DFT results

formula; system; method; work function [eV]
Cu₂LaMg; (101̄0)-oriented film, roughly 8 Å in thickness, outermost Cu sites occupied by Au; HSE03; 3.3